Calculated properties

According to MS1, neutral cadmium on the tellurium site (CdTe) in Cd₃S₂Te in No. 186 (48 atoms/cell) has a computed gap between filled and empty levels of 0.000 eV.
At the CAM-B3LYP level, a ruthenium atom occupying a tantalum lattice site (RuTa) in M-type GdTaO₄ in No. 15 (1 out of 4) shows a computed gap between filled and empty levels of 5.606 eV, a net spin moment of the cell of 31 μB and a largest spin moment on one atom of 6.945 μB.
At the HSE level, a neutral missing germanium atom (VGe) (site 8 of 10) in ordered Sn₀.₃₁₂₅Ge₀.₆₂₅Si₀.₀₆₂₅ in No. 156 (48 atoms/cell) (remark: doubtful: the moment doesn't fit the electron count, so bands are partly filled on this k-mesh) shows a computed gap between filled and empty levels of 0.000 eV, a net spin moment of the cell of 1 μB and a largest spin moment on one atom of 0.195 μB.
At the rVV10 level, ZnSb₂Te in No. 160 shows a computed gap between filled and empty levels of 0.070 eV.
According to GW (G0W0 from HSE06), černýite (Cu₂CdSnS₄) has a computed gap between filled and empty levels of 0.694 eV.
According to HSE, a neutral V-on-In antisite (site 1 of 2) in ZnIn2VO6 in P1 (30-atom cell) has a computed gap between filled and empty levels of 2.344 eV, a net spin moment of the cell of 5 μB and a largest spin moment on one atom of 1.656 μB.
According to HSE, a molybdenum atom occupying an indium lattice site (MoIn) in In₂Ge₂O₇ in No. 141 (1 out of 8) has a computed gap between filled and empty levels of 1.338 eV, a net spin moment of the cell of 3 μB and a largest spin moment on one atom of 2.587 μB.
According to r²SCAN+rVV10, a tin atom occupying a vanadium lattice site (Sn_V) in Sr₃V₂O₈ in No. 166 (x_Sn = 12.5%) (remark: doubtful: the cell's symmetry or starting geometry may have kept it from a lower structure) has a computed gap between filled and empty levels of 0.000 eV.